DFT results

Crystal & Symmetry & System & Functional & Curie point from linear-response theory [K] \\
\hline
ScZrFe$_{4}$ & F$\bar{4}$3m & transition: Curie & r2SCAN linear response, Monte Carlo & 1359 \\
Fe$_{6}$AlGe & P4/mmm & transition: Curie & r2SCAN linear response, Monte Carlo & 1289 \\